r²SCAN run on La2Co2GeSi in P4mm finished: bulk modulus B = 54 GPa
r²SCAN run on Hf3ZrC2S2 in P3m1, Sn substituting for Zr, 1 in 4 finished: near-Fermi-level density of states (DOS, window half-width ≈ 0.4 eV) = 0.228 states/eV per atom
HSE06 run on NbW6Mo in P4/mmm, point defect Ta_{Nb}, substitution level 1/4 finished: near-Fermi-level density of states (DOS, window half-width ≈ 0.4 eV) = 0.313 states/eV per atom
DD-r2SCANH run on CdI3 in C2, neutral point defect Vac_{I} (site 1 of 4), supercell of 32 atoms finished: theoretical largest gap near E_F = 1.649 eV, theoretical HOMO-LUMO gap = 0.412 eV, total magnetization of the cell = 1 μ_B, max. atomic spin moment m_s = 0.222 μ_B
r2SCAN0 run on AlBN2 in P-4m2, neutral point defect Vac_{Al}, supercell of 32 atoms (remark: doubtful: a hybrid seldom loses a moment, so this one has probably kept a false state from its start) finished: theoretical largest gap near E_F = 3.088 eV, theoretical HOMO-LUMO gap = 0.000 eV, total magnetization of the cell = 0.000 μ_B, max. atomic spin moment m_s = 0.000 μ_B
BEEF-vdW run on Zr4Co3RuSi4 in P-1 finished: near-Fermi-level density of states (DOS, window half-width ≈ 0.4 eV) = 0.602 states/eV per atom
PET-OMat-S (machine-learned potential) run on Li6NCl3 in P-3m1 finished: C44 = 23.15 GPa, Poisson's ratio (Voigt–Reuss–Hill average) = 0.222, aggregate compressional wave velocity V_P = 6.233 km s⁻¹, shear sound speed (polycrystalline) = 3.727 km s⁻¹, elastic-constant Debye temperature T_D = 503.5 K
HSE06 run on orthorhombic caesium lead bromide in Pnma finished: E_form = -1.47 eV/atom
r2SCAN+D3(BJ)-ATM run on Sc2Zr2Ag in I4/mmm, neutral point defect Vac_{Ag}, supercell of 25 atoms finished: near-Fermi-level density of states (DOS, window half-width ≈ 0.4 eV) = 1.242 states/eV per atom
r²SCAN run on Ga5Al3As8 in R3m finished: theoretical largest gap near E_F = 1.230 eV, theoretical HOMO-LUMO gap = 1.230 eV
PBEsol run on RhAg3Zn4 in P4/mmm finished: near-Fermi-level density of states (DOS, window half-width ≈ 0.4 eV) = 0.255 states/eV per atom
HSE06 run on Y5Ge3O in P6_3/mcm finished: near-Fermi-level density of states (DOS, window half-width ≈ 0.4 eV) = 0.324 states/eV per atom
r²SCAN run on CsRbCd2As2 in P4mm finished: modulus of rigidity (Hill average) = 13.09 GPa, Young's modulus (Voigt–Reuss–Hill average) = 32.76 GPa, C11 = 55.97 GPa, C12 = 11.19 GPa, C13 = 12.24 GPa, C33 = 26.13 GPa
HSEsol+SOC run on LaTaSi3 in P6_3/mmc, (11-20) face, 6.2 Å thick film (remark: doubtful: it includes the strain energy of another functional's geometry) finished: surface energy = 1.86 J/m2
PBEsol run on T′-phase lanthanum copper oxide, point defect Si_{Cu}, substitution level 1/5 finished: near-Fermi-level density of states (DOS, window half-width ≈ 0.4 eV) = 0.193 states/eV per atom
r²SCAN run on MgTi2FeIr2Ga2 in P-4m2, neutral point defect Ti_{Ga}, supercell of 32 atoms finished: near-Fermi-level density of states (DOS, window half-width ≈ 0.4 eV) = 0.462 states/eV per atom, spin polarization around the Fermi energy = 4.66 %, total magnetization of the cell = 6.633 μ_B, max. atomic spin moment m_s = 2.408 μ_B